First-principles data

With PET-OMAD-S (machine-learned potential), we obtain for ordered HgSe₀.₂₅Te₀.₇₅ (R3m, no. 160) a Hill-averaged shear modulus GH of 11.50 GPa, a VRH-averaged elastic modulus E of 31.64 GPa, a stiffness matrix element C11 of 63.15 GPa, a stiffness matrix element C12 of 34.96 GPa, a stiffness matrix element C13 of 29.89 GPa and a stiffness matrix element C33 of 67.28 GPa.